PtGe2 [Pnnm] (-1% biaxial strain in the (001) plane) was studied in r2SCAN+SOC, where its density of states within about 0.2 eV of the Fermi level equals 0.393 states/eV per atom.
Within HSE06 hybrid DFT, Ba₃Y [Pmm2] is found to have a density of states within about 0.2 eV of the Fermi level of 1.314 states/eV per atom.
CdZnGe [Cmcm] was studied in BEEF-vdW (remark: doubtful: it relaxed to a cell whose proportions differ from the given one's by over 8%), where its density of states within about 0.2 eV of the Fermi level equals 0.322 states/eV per atom.
1T-PdSe2 [P-3m1] (at 4 GPa) was studied in vdW-DF-C09, where its density of states within about 0.2 eV of the Fermi level equals 0.425 states/eV per atom and its mean Fermi velocity equals 5.991 10⁵ m/s.
Within LAK, Ti₂AuNiAl₂ [P6̄m2] is found to have a density of states within about 0.2 eV of the Fermi level of 0.881 states/eV per atom.
Within r2SCAN+SOC, YAg3Ge [P4mm] is found to have a density of states within about 0.2 eV of the Fermi level of 0.483 states/eV per atom.
Within HSE06 hybrid DFT, InGa₃AsSb₃ [R3m] is found to have a density of states within about 0.2 eV of the Fermi level of 0.034 states/eV per atom, a shear modulus (Hill average) of 30.79 GPa, a Young's modulus (Hill average) of 77.34 GPa, an elastic constant C11 of 95.47 GPa, an elastic constant C12 of 33.25 GPa and an elastic constant C13 of 26.63 GPa.
Within TM, HfMo₂VC₄ [P4/mmm] is found to have a density of states within about 0.2 eV of the Fermi level of 0.465 states/eV per atom.
Sr₃Ga₂As₄ [C2/m] (on the lattice of Sr3In2As4) was studied in DFT (PBEsol), where its density of states within about 0.2 eV of the Fermi level equals 0.086 states/eV per atom.
Within LAK, ZrC [P6/mmm] is found to have a density of states within about 0.2 eV of the Fermi level of 0.412 states/eV per atom.
Within BLYP, Y3CuIn2Al3 [P-62m] is found to have a density of states within about 0.2 eV of the Fermi level of 0.473 states/eV per atom.
Within DFT (PBEsol), Zr₆FeIn₂ [P6̄2m] is found to have a density of states within about 0.2 eV of the Fermi level of 1.187 states/eV per atom, a shear modulus (Hill average) of 40.44 GPa, a Young's modulus (Hill average) of 107.7 GPa, an elastic constant C11 of 165.0 GPa, an elastic constant C12 of 87.46 GPa and an elastic constant C13 of 73.39 GPa.
Within rVV10, ZrPtSe₂Te₂ [P3m1] (+0.75% uniaxial strain along [11-20]) is found to have a density of states within about 0.2 eV of the Fermi level of 0.235 states/eV per atom, an energy relative to the unstrained cell of 0.377 meV/atom and a uniaxial stress, positive in tension of 0.627 GPa.
W₂IrNi [Pmm2] was studied in BEEF-vdW, where its density of states within about 0.2 eV of the Fermi level equals 0.677 states/eV per atom and its mean Fermi velocity equals 4.146 10⁵ m/s.
Pr2CuNi3B4 [C222] was studied in HSE06 hybrid DFT, where its density of states within about 0.2 eV of the Fermi level equals 0.402 states/eV per atom, its spin polarisation near the Fermi level equals 23.65 % and its largest spin moment on one atom equals 2.058 μB.
Within r2SCAN meta-GGA, SrPdP [I41md] (-1% uniaxial strain along [100]) is found to have a density of states within about 0.2 eV of the Fermi level of 0.415 states/eV per atom, an energy relative to the unstrained cell of 0.646 meV/atom and a uniaxial stress, positive in tension of -0.929 GPa.
ZrHfS3Te [P3m1] (+0.5% biaxial strain in the (0001) plane) was studied in r2SCAN+rVV10, where its density of states within about 0.2 eV of the Fermi level equals 0.211 states/eV per atom, its energy relative to the unstrained cell equals 0.478 meV/atom and its mean in-plane stress, positive in tension equals 0.692 GPa.
Within r2SCAN meta-GGA, L12 Ni₃Ge (-3% biaxial strain in the (111) plane) (remark: doubtful: the average over energy may be far from the value at the Fermi level itself, and can even change the other way) is found to have a density of states within about 0.2 eV of the Fermi level of 0.547 states/eV per atom.
MgHfZnGa [Pmmm] (+2.25% biaxial strain in the (010) plane) was studied in mBEEF, where its density of states within about 0.2 eV of the Fermi level equals 0.340 states/eV per atom, its mean Fermi velocity equals 6.338 10⁵ m/s, its energy relative to the unstrained cell equals 9.646 meV/atom and its mean in-plane stress, positive in tension equals 3.508 GPa.
Ti₄O [Pm3̄m] was studied in r2SCAN+rVV10, where its density of states within about 0.2 eV of the Fermi level equals 0.690 states/eV per atom.
Within rMS-RPBEl, PdInNiSn₂ [P3m1] (on the lattice of PdAuNiSn2) is found to have a density of states within about 0.2 eV of the Fermi level of 0.483 states/eV per atom.
Within SCAN, SrPtNi [Imma] is found to have a density of states within about 0.2 eV of the Fermi level of 0.808 states/eV per atom.
BaCu₂Al [R3̄m] (+2.25% uniaxial strain along [0001]) was studied in DFT-LDA, where its density of states within about 0.2 eV of the Fermi level equals 0.499 states/eV per atom, its mean Fermi velocity equals 5.833 10⁵ m/s, its energy relative to the unstrained cell equals 2.659 meV/atom and its uniaxial stress, positive in tension equals 1.868 GPa.
Within HSE06 hybrid DFT, RhPtCu₄ [P4/mmm] is found to have a density of states within about 0.2 eV of the Fermi level of 0.459 states/eV per atom.
Within rVV10, TiZrTaS6 [P3m1] is found to have a density of states within about 0.2 eV of the Fermi level of 0.369 states/eV per atom, a shear modulus (Hill average) of 27.45 GPa, a Young's modulus (Hill average) of 67.90 GPa, an elastic constant C11 of 138.4 GPa, an elastic constant C12 of 31.67 GPa and an elastic constant C13 of 12.42 GPa.
ZnScIrPt [F4̄3m] was studied in r2SCAN+rVV10, where its density of states within about 0.2 eV of the Fermi level equals 0.286 states/eV per atom, its mean Fermi velocity equals 4.459 10⁵ m/s, its Drude plasma energy (mean over directions) equals 3.752 eV and its resistivity times mean free path, ρλ (mean over directions) equals 23.97 10⁻¹⁶ Ω m².
Within HSE06 hybrid DFT, NiAu₄Ag [P4/mmm] is found to have a density of states within about 0.2 eV of the Fermi level of 0.312 states/eV per atom.
Al₂SiO [I4̄2d] was studied in revTPSS, where its density of states within about 0.2 eV of the Fermi level equals 0.071 states/eV per atom.
NiCu₂Pt [P4/mmm] (on the lattice of NiCu2In) was studied in PBEsol+SOC, where its density of states within about 0.2 eV of the Fermi level equals 1.309 states/eV per atom and its largest spin moment on one atom equals 0.035 μB.
TaVSn₂ [I4mm] (at 1 GPa) was studied in r2SCAN meta-GGA, where its density of states within about 0.2 eV of the Fermi level equals 0.816 states/eV per atom and its mean Fermi velocity equals 3.148 10⁵ m/s.
WAs₂ [C2/m] (+1% biaxial strain in the (001) plane, other dimensions held) was studied in HSE06 hybrid DFT, where its density of states within about 0.2 eV of the Fermi level equals 0.236 states/eV per atom, its energy relative to the unstrained cell equals 4.136 meV/atom and its mean in-plane stress, positive in tension equals 3.782 GPa.
Within HSE06 hybrid DFT, Ru2Co2Ni [P2/m] is found to have a density of states within about 0.2 eV of the Fermi level of 0.413 states/eV per atom, a spin polarisation near the Fermi level of 0.05 % and a largest spin moment on one atom of 2.314 μB.